Simulation summary

revTPSS predicts that ordered Hf0.25Ti0.75N [C2/m] has a density of states within about 0.2 eV of the Fermi level of 0.412 states/eV per atom.
GGA-PBEsol predicts that full-Heusler Ni2MnGe has a density of states within about 0.2 eV of the Fermi level of 0.664 states/eV per atom, a mean Fermi velocity of 4.089 10⁵ m/s, a spin polarisation near the Fermi level of -23.35 % and a largest spin moment on one atom of 3.361 μB.
r²SCAN gives TaVCN [P4/mmm] a density of states within about 0.2 eV of the Fermi level of 0.534 states/eV per atom and a mean Fermi velocity of 5.323 10⁵ m/s.
GGA-PBEsol predicts that CoRhAs [P-62m] (at 2 GPa) has a density of states within about 0.2 eV of the Fermi level of 1.197 states/eV per atom, a spin polarisation near the Fermi level of -86.14 % and a largest spin moment on one atom of 1.087 μB.
GGA-PBEsol predicts that MgZrH6 [R-3m] (on the lattice of CdZrH6) (remark: doubtful) has a density of states within about 0.2 eV of the Fermi level of 0.049 states/eV per atom.
r²SCAN predicts that PbSi4C3Ge2 [P3m1] has a density of states within about 0.2 eV of the Fermi level of 0.150 states/eV per atom.
DFT-LDA predicts that Ru2NiAgAl4 [R-3m] has a density of states within about 0.2 eV of the Fermi level of 0.489 states/eV per atom.
GGA-PBEsol predicts that NiSe [P42/mmc] (remark: doubtful: the average over energy may be far from the value at the Fermi level itself, and can even change the other way) has a density of states within about 0.2 eV of the Fermi level of 0.545 states/eV per atom.
DFT-LDA gives Co3Ge2 [P-6m2] (-0.75% uniaxial strain along [0001]) a density of states within about 0.2 eV of the Fermi level of 1.029 states/eV per atom, a spin polarisation near the Fermi level of -31.93 % and a largest spin moment on one atom of 0.634 μB.
GGA-PBEsol predicts that TaNbGa6 [P4/mmm] (+1.5% biaxial strain in the (001) plane) has a density of states within about 0.2 eV of the Fermi level of 0.166 states/eV per atom, an energy relative to the unstrained cell of 6.847 meV/atom and a mean in-plane stress, positive in tension of 4.657 GPa.
rev-vdW-DF2 gives ordered ReS1.5Se0.5 [P3m1] a density of states within about 0.2 eV of the Fermi level of 0.828 states/eV per atom.
PW91 gives hcp Mg [P6_3/mmc] a density of states within about 0.2 eV of the Fermi level of 0.383 states/eV per atom and a mean Fermi velocity of 9.953 10⁵ m/s.
GGA-PBEsol gives Fe4PtNi3 [C2/m] a density of states within about 0.2 eV of the Fermi level of 0.641 states/eV per atom, a spin polarisation near the Fermi level of -48.83 % and a largest spin moment on one atom of 2.792 μB.
GGA-PBEsol gives Fe3Al [P63/mmc] (at 12 GPa) (remark: doubtful) a density of states within about 0.2 eV of the Fermi level of 0.878 states/eV per atom and a spin polarisation near the Fermi level of 9.66 %.
GGA-PBEsol gives SrHf7 [Pmm2] (+2.25% biaxial strain in the (001) plane, other dimensions held) a density of states within about 0.2 eV of the Fermi level of 0.905 states/eV per atom, an energy relative to the unstrained cell of 14.51 meV/atom and a mean in-plane stress, positive in tension of 4.416 GPa.
revTPSS gives YGa2 [P6/mmm] a density of states within about 0.2 eV of the Fermi level of 0.409 states/eV per atom and a mean Fermi velocity of 6.508 10⁵ m/s.
LAK gives Mn2FePt3 [Pmmm] (remark: not the ground state) a density of states within about 0.2 eV of the Fermi level of 0.396 states/eV per atom, a spin polarisation near the Fermi level of -35.75 % and a largest spin moment on one atom of 3.975 μB.
PBE+U predicts that GdZnTl [P6_3/mmc] (+1.6% biaxial strain in the (0001) plane) (remark: doubtful) has a density of states within about 0.2 eV of the Fermi level of 0.446 states/eV per atom and a spin polarisation near the Fermi level of -9.41 %.
r²SCAN+rVV10 gives ordered HgS0.5Se0.5 [Amm2] a density of states within about 0.2 eV of the Fermi level of 0.327 states/eV per atom and a mean Fermi velocity of 5.568 10⁵ m/s.
WC gives tetragonal ZrH2 a density of states within about 0.2 eV of the Fermi level of 0.194 states/eV per atom and a mean Fermi velocity of 4.544 10⁵ m/s.
optB86b-vdW predicts that RbScRu2O6 [P4/mmm] has a density of states within about 0.2 eV of the Fermi level of 0.596 states/eV per atom.
PW91 predicts that a two-dimensional crystal of TiSnSe4 (-1.5% biaxial strain in its plane) has a density of states within about 0.2 eV of the Fermi level of 0.211 states/eV per atom.
DFT-LDA predicts that ordered Zr0.5Ti0.5Si2 [F222] (+2.4% uniaxial strain along [100]) has a density of states within about 0.2 eV of the Fermi level of 0.359 states/eV per atom.
WC gives RuPt2NiSi4 [Pm] a density of states within about 0.2 eV of the Fermi level of 0.354 states/eV per atom, a spin polarisation near the Fermi level of -0.29 % and a largest spin moment on one atom of 0.191 μB.